Simulation summary

| Crystal | System | Functional | Total energy per atom referenced to zero strain [meV per atom] | ⟨σ<sub>∥</sub>⟩ (tension positive) [GPa] |
|---|---|---|---|---|
| paraelectric LiNbO<sub>3</sub> | biaxially strained by -1.5% in the (11-20) plane, cell otherwise fixed | PET-OMAD-S (machine-learned potential) | 5.412 | -5.635 |